Simulation summary

the reaction SiClN(CH3)2* → SiN(CH3)2* + Cl* on Si-terminated C49-TiSi2(021) (axes a < c < b) by RPBE//rev-vdW-DF2 (remark: not checked against measurements) => reaction energy for separately adsorbed reactants and products -0.55 eV
reaction AlCpCl2* → AlCpCl* + Cl* on Al-terminated Al3Ti(110) by RPBE//rev-vdW-DF2 (remark: this method puts whole depositions too far uphill) => reaction energy for separately adsorbed reactants and products 0.06 eV
dissociation of adsorbed SiClCH₃ into SiCH₃* and Cl* on Si-terminated NbSi₂(101̄2) by RPBE//rev-vdW-DF2 (remark: not checked against measurements) => reaction energy for separately adsorbed reactants and products -0.68 eV
otherwise H-terminated Si(110), reaction SiH2Cl* + H* → SiH2* + HCl(g) (elimination from an adsorbed fragment; the group's Cl leaves with the other site's H, and its Si atom bonds to that site) at two bonded surface atoms (Si-SiH2Cl and Si-H), cell cross-section 1.25 nm² parallel to the surface by RPBE//r2SCAN+rVV10 (remark: not checked against measurements) => reaction energy with products at infinite separation 2.04 eV, reaction energy to the adsorbed products, before desorption 2.09 eV, desorption energy of the gaseous product -0.05 eV